First-principles data

With PBE0-D3(BJ) on r2SCAN+rVV10 geometries, we obtain for the reaction Si-O + HBr → Si-Br + H-O of one molecule with one Si-O bond in amorphous SiO2 of ordinary density, built by bond switching (at one 1.6 Å bond picked as typical, with the attacked Si bonded to 4 O, and the leaving O to 2 Si at an angle of 147° to the bond) (remark: the glass is a bond-switching model) a calculated electronic gap of the cell at k = 0 before the gas molecule enters of 8.31 eV and a calculated HOMO–LUMO gap of the reactant-complex cell at Γ of 6.89 eV.
With HSE06 hybrid DFT, we obtain for a S–vacancy defect pair (S_{O}–V_{O}) in monoclinic hafnium oxide in P2_1/c (charge +1, spin 1/2, on the O site with 3 Hf at a mean 2.08 Å and the O site with 3 Hf at a mean 2.08 Å, about C1 symmetry, nucleus: Hf with 6 O at 2.03 to 2.24 Å and 1 S at 3.24 Å, 3.43 Å from the atom with the most spin) (remark: hardly checked against measurements for such a metal; the orbital term is left out, and may be large; the isotropic part lacks core polarization) a ¹⁷⁷Hf A-tensor eigenvalue of smallest magnitude of 113 MHz, an intermediate-magnitude principal value of the ¹⁷⁷Hf hyperfine tensor of 118 MHz and a principal component of A(¹⁷⁷Hf) with the largest absolute value of 144 MHz.
Calculations on the removal of one surface atom as RhF3(g) on initially bare Rh(100), after adsorbing 13.9 F per nm² (1.15 nm² cell) with r2SCAN+rVV10 (remark: not checked against measurements; an upper bound) yield a ΔE_removal at the most favorable site found, with any ligands drawn from the surface of 3.78 eV.
With r2SCAN on HSE06 geometries, we obtain for Fe on Ga's site next to Sn on Ga's site in wurtzite GaN in P63mc (charge 0, spin 2, about Cs symmetry, nucleus: Ga with 4 N at 1.91 to 1.98 Å, 3.27 Å from the atom with the most spin, mean of 2 alike) a ⁶⁹Ga quadrupole coupling constant of 17.5 MHz and a spin density integrated over the atom's Voronoi cell of 0.006 electrons.
Calculations on an F atom (in CF; bonded to C) of reacted CF2 (split into CF (on Al and O) and F (on Al)) on bare amorphous Al2O3 substrate (0.90 nm⁻² coverage) with PBEsol ΔSCF on r2SCAN+rVV10 geometries (remark: its lab check passed, but had no case like this; one small patch, and a learned potential made the glass; other products may be lower) yield a F 1s binding energy (referenced to the vacuum level of the adsorbate-free surface, calibrated to one measured line) of 693.28 eV.
With HSE06 hybrid DFT, we obtain for a Cl–Fe defect pair (Cl_{O}–Fe_{Ga}) in β-gallium oxide (charge +1, spin 5/2, on the O site with 3 Ga at a mean 1.91 Å and the Ga site with 6 O at a mean 2.00 Å, about C1 symmetry, nucleus: Cl with 2 Ga at 2.27 to 2.40 Å and 1 Fe at 2.40 Å, part of the defect, 2.4 Å from the atom with the most spin) a quadrupolar coupling constant CQ of chlorine-35 of -14.9 MHz, an EFG asymmetry (Vxx − Vyy)/Vzz of 0.78, a spin density integrated over the atom's Voronoi cell of 0.061 electrons, an atomic s spin population ρs (PAW sphere) of 0.005 electrons, a l = 1 component of the spin population in the atom's PAW sphere of 0.048 electrons and a d-projected spin magnetization within the atom's PAW sphere of 0.001 electrons.
Calculations on one Co atom adsorbed on two Al monolayers grown pseudomorphically on Ru(0001) with transition-state theory on r2SCAN+rVV10 (remark: not checked against measurements; the adatom is metastable, as it's lower once it enters or rearranges the surface; the added element's arrangement is assumed; the prefactor is assumed, and may be tenfold off; only a scale, as the barrier is under 3 kT) yield a Γex per path for adatom exchange with a surface atom at 25 °C of 3.9e+12 s⁻¹, a Γex per path for adatom exchange with a surface atom at 100 °C of 3.8e+12 s⁻¹, a Γex per path for adatom exchange with a surface atom at 250 °C of 3.8e+12 s⁻¹ and a Γex per path for adatom exchange with a surface atom at 400 °C of 3.8e+12 s⁻¹.
With LAK on r2SCAN geometries, we obtain for an O atom (bonded to 2 Ga and 1 Zn at 1.81 to 2.03 Å) in amorphous Ga-Zn oxide (Ga:Zn = 5:1) (defect-free, quenched sample 6) (remark: such values missed their lab check; a learned potential made the glass; the sign means little, as η is near 1) a ¹⁷O NMR quadrupolar coupling parameter C_Q of -4.70 MHz.
Calculations on an Y–Zn defect pair (Y_{Al}–Zn_{Al}) in aluminum nitride (charge 0, spin 1/2, about Cs symmetry, nucleus: Al with 4 N at 1.85 to 1.91 Å, 3.38 Å from the atom with the most spin, mean of 2 alike) with HSE06 hybrid DFT (remark: the sign means little, as η is near 1) yield a ²⁷Al quadrupolar coupling constant of 3.34 MHz and an EFG asymmetry (Vxx − Vyy)/Vzz of 0.96.
With r2SCAN ΔSCF on r2SCAN+rVV10 geometries, we obtain for an O atom (bonded to 2 Si of the surface; one of 2 alike) of reacted RuO4 (split into O2Ru (on Si) and 2 × O (on Si)) on Si(100)-(2×1) with two F atoms per dimer, one at each end (0.85 nm⁻² coverage) (remark: not checked against measurements; other products may be lower) an O 1s XPS chemical shift referenced to the O atom bonded to Ru in the free RuO4 molecule of -1.52 eV, an O 1s CLS in the initial-state approximation, relative to O bonded to Ru in isolated RuO4 molecules of -0.53 eV and an O 1s BE shift due to final-state effects, referenced to O bound to Ru in RuO4 vapor of -0.99 eV.
Calculations on the reaction IrCp(CO)2* → Ir(cyclo[CCHCHCHCH])(CO)2* + H* on Ir(111) precovered with 1.2 (Cp) per nm² (1.61 nm² cell) with harmonic transition-state theory on r2SCAN+rVV10//rev-vdW-DF2 (remark: the same calculation in rev-vdW-DF2 missed its lab check on clean surfaces' barriers; an adsorbate's ring lies on the surface, and has nearly left its metal; may be too fast, as any rise to the separated fragments isn't counted) yield a log10 of the forward rate constant in s⁻¹ at 200 °C of 7.4, a log10 of the forward rate constant in s⁻¹ at 300 °C of 8.5 and a log10 of the forward rate constant in s⁻¹ at 400 °C of 9.2.